With rev-vdW-DF2, we obtain for hexagonal WMoS4 (P-6m2, no. 187) a crystal density of 6.305 g/cc, a mean nearest-neighbour (NN) spacing of 2.413 angstrom, a lattice constant a of 3.169 angstrom, a c-axis length of 12.36 angstrom and an average distance from the Mo site to its 6 nearest neighbors of 2.410 angstrom. With PET-MAD-S 1.6 (machine-learned potential), we obtain for hexagonal Zn2Br3I (P-6m2, no. 187) (remark: without LO-TO splitting) a highest optical phonon frequency at Γ of 182 1/cm. With DFT-r2SCAN, we obtain for trigonal Au4Cu2Pd3Sb3 (P3m1, no. 156) a density of electronic states g(E) within roughly 0.4 eV on either side of the Fermi level of 0.455 states/eV per atom. Calculations on trigonal InGa2PSb2 (P3m1, no. 156) with PBE+D3(BJ) yield a density of electronic states g(E) within roughly 0.2 eV on either side of the Fermi level of 0.086 states/eV per atom. With PET-OMat-S (machine-learned potential), we obtain for trigonal In3GaAl2N6 (P3m1, no. 156) a C44 of 64.31 GPa. Calculations on ZnO (P63mc) with SevenNet-l3i5 (machine-learned potential) yield a VRH shear modulus G of 39.39 GPa, an E_VRH of 107.7 GPa, a C11 of 190.9 GPa, a C12 of 118.5 GPa, a C13 of 94.43 GPa and a C33 of 213.9 GPa. Experiment gives ZnO (wurtzite, P63mc) a Young's modulus of 124 GPa. Experiment gives ZnO (zincite, P63mc) a shear modulus of 44.2 GPa (polycrystal, 298 K, 99% dense, ultrasonic interferometry). Calculations on 2H-SiGe with GW (G0W0@PBE) yield a calculated lowest direct bandgap of 0.774 eV. Calculations on hexagonal HfZrN2 (P-6m2, no. 187) with DFT-PBE yield a lattice constant a of 3.174 angstrom, a c-axis length of 5.471 angstrom, a crystal density of 10.36 g/cc, a mean nearest-neighbour (NN) spacing of 2.281 angstrom, a shortest N–neighbor distance in the first coordination shell of 2.275 angstrom and a d_max from N to its first coordination shell of 2.298 angstrom. With DFT-PBEsol, we obtain for orthorhombic VO2 (Imma, no. 74) (remark: doubtful: it includes the strain energy of another functional's geometry) a total-energy difference E − E_I4/mmm of 29.67 meV atom⁻¹. Calculations on Zn2GaAl3O8 (Cm) (+1.5% biaxial strain in the (001) plane, other dimensions held) with PBEsol+D3(BJ) yield a hole eff. mass (directional harmonic avg.) of 1.499 m_0. Calculations on orthorhombic Nb2Co2CuAg (Pmma, no. 51) with WC yield a net magnetic moment μ of 0.20 μB/atom. With mBJ, we obtain for SrPbZr2O6 (Pmm2) (remark: doubtful) a hole eff. mass (directional harmonic avg.) of 2.671 m_0. With DFT-PBEsol, we obtain for rhombohedral Al2AsP (R3m, no. 160) (+1% biaxial strain in the (11-20) plane) (remark: without LO-TO splitting) a highest optical phonon frequency at Γ of 431 1/cm. Calculations on AgS (F-43m) with DFT (LDA) yield a formation energy from the elements of 0.07 eV atom⁻¹. With DFT-PBEsol, we obtain for a sheet of NbS2Br2 an electron affinity χ of 3.98 eV. With DFT-PBE, we obtain for cubic SrTiO3 (Pm-3m, no. 221) a lattice constant a of 3.942 angstrom, a crystal density of 4.972 g/cc, a mean nearest-neighbour (NN) spacing of 2.135 angstrom, a shortest Ti–neighbor distance in the first coordination shell of 1.971 angstrom and a d_max from Ti to its first coordination shell of 1.971 angstrom. Experiment gives it a = 3.905 Å (perovskite, 298 K) and a density of 5.13 g/cm³ (synthetic).